{"compound": "SrSiO3", "space_group": "Pm-3m", "method": "HSE06", "computed minimum direct energy gap [eV]": 5.52}